Simulation summary

Within vdW-DF3-opt2, LiW2N4H3 in R3m, rhombohedral is found to have a magnetic moment per atom of 0.0 Bohr magnetons per atom.
AuCu3-type YTl3 was studied in DFT (r2SCAN), where its magnetic moment per atom equals 0.0 Bohr magnetons per atom.
Within r2SCAN+rVV10, Ba2MgCl6 in P-62m is found to have a magnetic moment per atom of 0.0 Bohr magnetons per atom.
ThHf2W2Al18 in Fd-3m was studied in DFT (r2SCAN), where its magnetic moment per atom equals 0.0 Bohr magnetons per atom.